When a free pair of neutral rubidium and tantalum atoms (lowest electronic state found, head-on collision, by centre-of-mass energy) is calculated with scalar-relativistic MP2 (remark: not checked against measurements), the distance of closest approach at 300 eV is 0.934 Å and the distance of closest approach at 1000 eV is 0.688 Å. When a freestanding 0.61-nm-thick (100)-oriented thin film of Al3 Sc1 (space group Pm$\bar{3}$m) (3 atomic layers, both faces Al-terminated, with 6 N atoms/nm² adsorbed in an ordered layer on the top face, 300 K, current along [011]) is calculated with r²SCAN (remark: not checked against measurements), the Sharvin conductance per unit width is 2.76 G₀/nm, the specific ballistic conductance G$_{b}$/A is 0.349 ×10¹⁵ S/m², the ratio of ballistic conductance per cross-sectional area to that of the bulk is 0.611, the σ/σ$_{bulk}$ in the constant relaxation time approximation with τ = τ$_{bulk}$ is 0.380 and the ballistic conductance relative to the clean film along the same crystal direction is 0.508. We ran TASK on H interstitial near the m-HfO$_{2}$(001)/a-SiO$_{2}$ interface (6.3 Å into the amorphous SiO2 from interface 1, bonded to 1 O at charge +1, bonded to 1 Si at charge -1) (remark: one site in one model; a metastable level in HSE06; its depth differs with its charge; the same calculation in HSE06 missed its lab check) and found that its E$_{t}$ − E$_{V}$ (0/-1, m-HfO$_{2}$) is 2.50 eV. When isopropanol adsorbed on a-SiO$_{2}$ slab with 4.1 surface OH per nm² (1.45 nm² cell, gas at 10 Pa) is calculated with transition-state theory on ωB97M-V//r2SCAN+rVV10 (remark: not checked against measurements; one patch of a glass that a learned potential made; the slab has a lower form), the log10 of the equilibrium site occupancy (fraction of sites) by the intact molecule at 250 °C, neglecting reactions is -3.5. When an In atom (bonded to 4 O and 1 H; to 5 O without the defect; 2.00 Å from the defect) at an O vacancy holding one H (charge -1; as H on metal; the missing O was bonded to 2 In and 2 Zn; nearest metals Zn at 1.9 Å, In at 2.1 Å, In at 2.1 Å, Zn at 2.5 Å and In at 3.2 Å) in amorphous multicomponent oxide with In, Ga and Zn cations in a mole ratio of 5:1:6 is calculated with r²SCAN (remark: such values missed their lab check, which had only other elements; a learned potential made the glass; it may ionize in a larger cell; metals trap two of the electrons, and in HSE06 such forms are almost never as stable as charge +1), the ¹¹⁵In quadrupole coupling C_Q (eQV_zz/h) is -252 MHz and the asymmetry parameter of the nuclear quadrupole interaction is 0.64. When substitutional N on the O site in amorphous Ga-Zn-O (Ga:Zn = 1:5) (at an O site originally bonded to Ga at 1.84 Å, Zn at 1.96 Å, Zn at 2.06 Å, Zn at 2.15 Å) is calculated with HSE06 (remark: a learned potential made the glass; not checked against measurements, and a related check on crystals missed; a single hole may be bound too weakly; one site in one model), the U_eff is -0.01 eV. When (benzene)(1,3-cyclohexadiene)ruthenium adsorbed on bare TiN(100) (coverage 0.86 per nm², intact) is calculated with r2SCAN+rVV10 (remark: partly dissociated, with a bond stretched by over 18%), the deformation energy of the substrate is 0.63 eV, the adsorbate deformation energy is 3.43 eV, the ΔE$_{int}$ of the deformed adsorbate and slab is -5.15 eV and the E$_{ads}$,nl (nonlocal dispersion part of the adsorption energy) is -1.03 eV. When S substituting for Co at the Σ5 (310)[001] symmetric tilt grain boundary in fluorite CoSi$_{2}$ (one solute atom per 0.89 nm²) is calculated with RPBE (remark: not checked against measurements; a lower, rearranged form isn't counted), the energy of the solute at its most stable segregation site minus that on a substitutional site in bulk CoSi$_{2}$ is -0.43 eV. When a Zn atom (bonded to 4 O at 1.86 to 2.38 Å) in a-InGaZnO$_{4}$ (low density, 5.24 g/cc) (defect-free, quenched sample 3) is calculated with HSE06 on r2SCAN geometries (remark: such values missed their lab check; a learned potential made the glass), the QCC C_Q for Zn-67 is 43.3 MHz. We ran PBEsol ΔSCF on r2SCAN+rVV10 geometries on a C atom (bonded to 3 H and C; 3.4 Å above the adsorbate-free surface's top heavy atom; one of 2 alike) of intact adsorbed AlEt3 on bare Cu(111) (coverage 1.14 per nm²) (remark: not checked against measurements) and found that its core-level C 1s binding-energy shift (relative to C bonded to 3 H and C in gaseous AlEt3, after adding the adsorbate-free surface's work function) is -1.34 eV. We ran optB88-vdW//rev-vdW-DF2 on the reaction RuCl4* + H* → RuCl3* + HCl* on Ru(0001) (remark: this method puts whole depositions too far uphill) and found that its reaction energy with each species adsorbed separately is 1.88 eV. When an In atom (neighbours O at 2.04, 2.05, 2.10, 2.24 and 2.32 Å; nearest metal In at 3.06 Å; 2.05 Å from the defect) at an O vacancy (charge +2; the missing O was bonded to 2 In and 1 Ga; nearest metals In at 2.0 Å, In at 2.2 Å, Ga at 2.3 Å, In at 3.6 Å and Zn at 3.8 Å) in amorphous multicomponent oxide with In, Ga and Zn cations in a mole ratio of 10:1:1 is calculated with r2SCAN ΔSCF (remark: not checked against measurements; a learned potential made the glass; includes a lasting rearrangement of the glass; without the cell's charged background, about 0.2 eV higher per unit of positive charge), the In 3d BE shift vs. mean In BE of the defect-free film is 0.18 eV.